With r2SCAN shifted to the HSE06 gap, we obtain for orthorhombic ordered CaSn₀.₅Ge₀.₅N₂ [No. 31] a theoretical optical absorption onset relative to E_g of 0.29 eV, a photon energy hν at the 10 per micron onset of direct absorption of 3.40 eV, an absorption coefficient at 589 nm from direct transitions of 0.00 per μm and a theoretical maximum power conversion efficiency of a 0.5 μm thick solar cell from direct absorption of 13.0 %. With r2SCAN shifted to the HSE06 gap+SOC, we obtain for BaLaBi2S6 [P21/c] a theoretical optical absorption onset relative to E_g of 0.55 eV, a photon energy hν at the 10 per micron onset of direct absorption of 2.18 eV, an absorption coefficient at 589 nm from direct transitions of 8.9 per μm and a theoretical maximum power conversion efficiency of a 0.5 μm thick solar cell from direct absorption of 16.9 %. Calculations on rhombohedral Sc₂CF₂ [No. 166] with r2SCAN+rVV10 shifted to the HSE06 gap yield a theoretical optical absorption onset relative to E_g of 0.51 eV, a photon energy hν at the 10 per micron onset of direct absorption of 2.36 eV, an absorption coefficient at 589 nm from direct transitions of 0.00 per μm and a theoretical maximum power conversion efficiency of a 0.5 μm thick solar cell from direct absorption of 11.7 %. With r2SCAN+rVV10 shifted to the HSE06 gap, we obtain for monoclinic NpRb₃Se₄ [No. 13] a theoretical optical absorption onset relative to E_g of 0.08 eV, a photon energy hν at the 10 per micron onset of direct absorption of 1.13 eV, an absorption coefficient at 589 nm from direct transitions of 12 per μm and a theoretical maximum power conversion efficiency of a 0.5 μm thick solar cell from direct absorption of 28.6 %. With r2SCAN shifted to the HSE06 gap, we obtain for triclinic ordered K₀.₅Li₀.₅HgF₄ [No. 2] a theoretical optical absorption onset relative to E_g of 0.01 eV, a photon energy hν at the 10 per micron onset of direct absorption of 2.31 eV, an absorption coefficient at 589 nm from direct transitions of 0.00 per μm and a theoretical maximum power conversion efficiency of a 0.5 μm thick solar cell from direct absorption of 6.3 %. With r2SCAN+rVV10 shifted to the HSE06 gap, we obtain for Rb3NaSe2 [Ibam] a theoretical optical absorption onset relative to E_g of 0.16 eV, a photon energy hν at the 10 per micron onset of direct absorption of 3.71 eV, an absorption coefficient at 589 nm from direct transitions of 0.00 per μm and a theoretical maximum power conversion efficiency of a 0.5 μm thick solar cell from direct absorption of 5.5 %. With r2SCAN shifted to the HSE06 gap+SOC, we obtain for PaI4Cl [I4/m] a theoretical optical absorption onset relative to E_g of 0.19 eV, a photon energy hν at the 10 per micron onset of direct absorption of 2.68 eV, an absorption coefficient at 589 nm from direct transitions of 0.00 per μm and a theoretical maximum power conversion efficiency of a 0.5 μm thick solar cell from direct absorption of 16.3 %. With r2SCAN+rVV10 shifted to the HSE06 gap, we obtain for orthorhombic Ba₅P₂O₂ [No. 69] a theoretical optical absorption onset relative to E_g of 0.15 eV, a photon energy hν at the 10 per micron onset of direct absorption of 2.23 eV, an absorption coefficient at 589 nm from direct transitions of 9.8 per μm and a theoretical maximum power conversion efficiency of a 0.5 μm thick solar cell from direct absorption of 27.6 %. With r2SCAN+rVV10 shifted to the HSE06 gap, we obtain for InSnTe3 [P-31m] a theoretical optical absorption onset relative to E_g of 0.58 eV, a photon energy hν at the 10 per micron onset of direct absorption of 1.61 eV, an absorption coefficient at 589 nm from direct transitions of 37 per μm and a theoretical maximum power conversion efficiency of a 0.5 μm thick solar cell from direct absorption of 14.3 %. With r2SCAN+U+rVV10 shifted to the HSE06 gap, we obtain for monoclinic CrTlBr₄ [No. 15] a theoretical optical absorption onset relative to E_g of 0.19 eV, a photon energy hν at the 10 per micron onset of direct absorption of 2.99 eV, an absorption coefficient at 589 nm from direct transitions of 0.00 per μm and a theoretical maximum power conversion efficiency of a 0.5 μm thick solar cell from direct absorption of 13.4 %. Calculations on rhombohedral ZrTm₃Li₃Se₈ [No. 166] with r2SCAN shifted to the HSE06 gap (remark: 4f levels left out) yield a theoretical optical absorption onset relative to E_g of 0.14 eV, a photon energy hν at the 10 per micron onset of direct absorption of 2.87 eV, an absorption coefficient at 589 nm from direct transitions of 0.79 per μm and a theoretical maximum power conversion efficiency of a 0.5 μm thick solar cell from direct absorption of 18.5 %. With r2SCAN shifted to the HSE06 gap, we obtain for monoclinic RuLiF₅ [No. 15] a theoretical optical absorption onset relative to E_g of 0.06 eV, a photon energy hν at the 10 per micron onset of direct absorption of 3.66 eV, an absorption coefficient at 589 nm from direct transitions of 0.00 per μm and a theoretical maximum power conversion efficiency of a 0.5 μm thick solar cell from direct absorption of 4.2 %.